DFT results

Calculations on the (001) surface of Na2AgCl3 [I4/mmm] (8.3 Å film) with PET-MAD-S 1.6 (machine-learned potential) yield a surface energy of 0.2 J/m2.
Calculations on a (11-20) film of Y$_2$AsSb (around 8 Å in thickness, indices relative to the ordered structure's axes) with hybrid DFT (HSE06) (remark: doubtful) yield a theoretical band gap of 0.2 eV.
With DFT (r2SCAN), we obtain for TiNbMo$_4$Ru$_2$ [R$\bar{3}$m] a density of states within about 0.2 eV of the Fermi level of 1.012 states/eV per atom.
Calculations on Ba$_2$SnTe$_3$ [C2/c] with hybrid DFT (HSE06) yield a formation energy of -1.4 eV/atom.
With DFT (r2SCAN), we obtain for a neutral S vacancy (site 3 of 4) in TaTi2SnS8 [C2/m] (24-atom cell, from the pure elements) (remark: doubtful: it includes the strain energy of another functional's geometry) a formation energy of 1.7 eV.
With optPBE-vdW, we obtain for the (11-20) surface of Cd4ZnSe2Te3 [R3m] (4.4 Å film) a theoretical smallest direct gap of 1.866 eV.
With r2SCAN+rVV10, we obtain for CsMnBr3 [P63/mmc] (remark: not the ground state) a formation energy of -1.8 eV/atom.
Calculations on Ni$_4$AgPdSn$_8$ [C2/m] with MACE-MPA-0 (machine-learned potential) yield a transverse speed of sound in a polycrystal of 2.051 km/s and an elastic Debye temperature of 250.8 K.